| formula | symmetry | method | remark | E_form [eV per atom] |
|---|---|---|---|---|
| LuTlS2 | R-3m | DFT (LDA) | doubtful: it includes the strain energy of another functional's geometry | -1.51 |
| Zr3VO | Pm-3m | DFT-PBEsol | - | -1.01 |
| BeZnGeTe4 | I-4 | mBEEF | - | -0.29 |
| La2CuAuZn4Ge2 | Amm2 | PET-MAD-S 1.6 (machine-learned potential) | - | -0.57 |
| Ga2Te2BrI | Cm | rVV10 | - | -0.59 |
| HfPdAgAl | F-43m | SevenNet-0 (machine-learned potential) | - | -0.51 |
| Sr2PdLiN | P4/mmm | PET-MAD-S 1.6 (machine-learned potential) | - | -0.56 |
| BeZn3Hg2S5Se | Cm | DFT (r2SCAN) | - | -0.70 |
| Y2CoAl3 | Cm | PET-OMat-S (machine-learned potential) | - | -0.44 |
| CuMn2InTe4 | I-42m | r2SCAN+rVV10 | - | -0.44 |
| YScSbAsO8 | I-4m2 | DFT-PBEsol | - | -2.29 |
| HfMo2O8 (hafnium molybdate) | P-3m1 | vdW-DF | doubtful: it relaxed to a cell whose proportions differ from the given one's by over 8% | -2.70 |
| Zr4C3P | Pm-3m | hybrid DFT (HSE06) | - | -0.93 |
| SrPtZn | P4/nmm | hybrid DFT (HSE06) | doubtful: it includes the strain energy of another functional's geometry | -0.74 |
| CaPtN | P4/mmm | hybrid DFT (HSE06) | doubtful: it includes the strain energy of another functional's geometry | -0.67 |
| La4CdNiO4 | Cmmm | vdW-DF2 | - | -2.62 |